PBE+D3(BJ) run on TiPtSe2Te2 in P3m1, sheet, 2 layers finished: mean distance to the nearest neighbour = 2.612 Å, height between the outermost atoms = 19.79 Å, mean spacing of the layers = 11.17 Å